Computed values

adsorbate-free In2O3(111) in the bixbyite structure, surface In atom (bonded to 5 O, and to Cl of the adsorbate; 1.3 Å below the adsorbate-free surface's top heavy atom) beside reacted TaCl5 (split into Cl4Ta (on In and O) and Cl (on In)), coverage 0.56 per nm²
functional: PBEsol ΔSCF on r2SCAN+rVV10 geometries
remark: its lab check passed, but had no case like this; other products may be lower
core-level In 3d5/2 binding-energy shift (relative to the substrate's own line): 0.48 eV